Simulation summary

## C$_2$Ti$_2$V in R-3m
MS1 results
volume: 11 Å³ per atom

## HfN$_3$RuTi in I4mm
r2SCAN results
volume: 10 Å³ per atom